Calculated properties

We ran DFT (LDA) on a tetragonal HfTiGe(001) slab [No. 139] (film thickness 14.7 Å) (remark: doubtful: it includes the strain energy of another functional's geometry) and found that its surface energy per unit area is 1.9 J/m2. We ran DFT-r2SCAN on a hexagonal YAuIn(10-10) slab [No. 189] (film thickness 13.2 Å) and found that its surface energy per unit area is 1.4 J/m2. When the (100) surface of Rb2NaLaF6 [I4/m] (6.3 Å film) is calculated with DFT-r2SCAN (remark: doubtful: it includes the strain energy of another functional's geometry), the surface energy per unit area is 0.3 J/m2. When the (001) surface of NbSn2 [I4/mmm] (13.9 Å film) is calculated with r2SCAN+D3(BJ)-ATM, the surface energy per unit area is 1.2 J/m2. When an orthorhombic ZrSb(010) slab [No. 63] (film thickness 15.6 Å) is calculated with DFT-HSE06 (remark: doubtful: it includes the strain energy of another functional's geometry), the surface energy per unit area is 1.0 J/m2. When a cubic VCrRuGa(110) slab [No. 216] (film thickness 4.2 Å) is calculated with DFT-PBEsol (remark: doubtful), the surface energy per unit area is 2.3 J/m2. When a tetragonal RhAuIn4(101) slab [No. 123] (film thickness 14.8 Å) is calculated with HSEsol (remark: doubtful: it includes the strain energy of another functional's geometry), the surface energy per unit area is 0.9 J/m2. We ran HISS on a tetragonal SrCo2N2(100) slab [No. 140] (film thickness 6.0 Å) (remark: doubtful: it includes the strain energy of another functional's geometry) and found that its surface energy per unit area is 1.3 J/m2. We ran DFT-r2SCAN on a tetragonal MgY2Sc(110) slab [No. 123] (film thickness 7.4 Å) and found that its surface energy per unit area is 1.0 J/m2. When an orthorhombic ordered InSe0.5S0.5(110) slab [No. 31] (film thickness 7.6 Å) is calculated with revTPSS (remark: doubtful: it includes the strain energy of another functional's geometry), the surface energy per unit area is 0.4 J/m2. When an orthorhombic Au4Si(001) slab [No. 20] (film thickness 7.8 Å) is calculated with DFT-r2SCAN, the surface energy per unit area is 0.9 J/m2. When the (010) surface of Pd5Se [C2/m] (4.3 Å film) is calculated with DFT-r2SCAN, the surface energy per unit area is 1.1 J/m2.